AlB2-type VB₂ was studied in r²SCAN, where its ρab (phonon-limited, 300 K) equals 9.206 μΩ-cm, its 300 K lattice-scattering resistivity along c equals 6.439 μΩ-cm, its electron-phonon coupling parameter equals 0.315 and its mean free path of electrons at 300 K equals 9.503 nm. In the lab, it shows a resistivity of 16 μΩ cm (AlB2 type, 293 K) and a resistivity of 16 μΩ cm.

SnSiC [Imm2] was studied in r²SCAN, where its formation energy from the elements equals 0.58 eV atom⁻¹.